DFT results

| Formula | Case | Method | C–H bond length [Å] | C–O bond length [Å] |
|---|---|---|---|---|
| (101)-oriented α-cristobalite SiO2 with 4.9 × 10¹⁴ surface OCH3 groups/cm² | surface C atom (bonded to 3 H and O; level with the surface's top heavy atom; one of 8 alike) | r2SCAN+rVV10 | 1.09 | 1.43 |